Simulation summary

Fe2MnPd (space group Fm-3m), at 20 GPa by PBEsol (remark: doubtful) -> atomic volume 11 Å³ per atom
monoclinic Y6As5S (space group C2/m, monoclinic), biaxially strained by +3% in the (001) plane by SevenNet-0 (machine-learned potential) -> atomic volume 25 Å³ per atom
trigonal Pt3V2S4Se6 (space group P3m1, trigonal) by r²SCAN+D3(BJ) -> formation energy per atom -0.6 eV/atom
rhombohedral Hf2MgN (space group R3m, rhombohedral) by MACE-MPA-0 (machine-learned potential) -> formation energy per atom -0.9 eV/atom
trigonal VZrS2Se2 (space group P-3m1, trigonal), biaxially strained by +1% in the (0001) plane by rev-vdW-DF2 -> lattice parameter a 3.563 Å, unit-cell edge length c 11.72 Å, mass density 4.692 g cm⁻³, mean distance to the closest neighbouring atom 2.541 Å, minimum distance from Zr to its nearest neighbors 2.550 Å, maximum distance from Zr to its first-shell neighbors 2.550 Å
orthorhombic Ni3Cu3V2 (space group Pmmm, orthorhombic) by GAM -> density of states within about 0.2 eV of the Fermi energy 1.268 states/eV per atom, DOS spin polarization near EF 89.03 %, maximum atom-resolved spin moment 1.765 Bohr magnetons
cubic Co2NbMg (space group Fm-3m, cubic) by r2SCAN -> bulk modulus K 159 GPa
orthorhombic Al5InSbAs5 (space group Pmm2, orthorhombic) by PBEsol (remark: doubtful) -> mean high-frequency relative permittivity 11.09, n∞ (orientational average) 3.329